DFT results

Crystal	Symmetry	Theory	Remark	Formation energy from the elements [eV atom⁻¹]
CsBiSeS	Cm, No. 8	DFT (r2SCAN)	-	-0.90
RbRhTe2	R-3m, No. 166	SevenNet-0 (machine-learned potential)	-	-0.64
Rh2In2Sn	P-3m1, No. 164	hybrid DFT (HSE06)	doubtful: it includes the strain energy of another functional's geometry	-0.60
TiPt4Al3	I4/mmm, No. 139	DFT (PBEsol)	-	-0.94
SrMgGa4	P-6m2, No. 187	r2SCAN+SOC	-	-0.38
Na2TlPSe4	I-42m, No. 121	PET-OMat-S (machine-learned potential)	-	-0.60
Mo2GaC	P-6m2, No. 187	DFT (r2SCAN)	-	-0.09
Hf5Hg	P4/mmm, No. 123	DFT (PBEsol)	-	-0.07
MgCu2S2	P-3m1, No. 164	RPA@r2SCAN	-	-0.87
Cu5InF8	I-4, No. 82	SevenNet-0 (machine-learned potential)	-	-1.37
Fe2Ni4MgHgN2	I4/mmm, No. 139	DFT (r2SCAN)	-	-0.06
ScPt3Al2	P4/mmm	hybrid DFT (HSE06)	doubtful: it includes the strain energy of another functional's geometry	-1.23
L12 MnPd3	Pm-3m, No. 221	PET-OMat-S (machine-learned potential)	-	-0.25
Sc2CuGa3	P3m1, No. 156	DFT-LDA	doubtful: it includes the strain energy of another functional's geometry	-0.62
Nb3S5Te	Cm, No. 8	rVV10	-	-1.03
Zr2Ti2BiSb	I4mm, No. 107	vdW-DF3-opt1	-	-0.49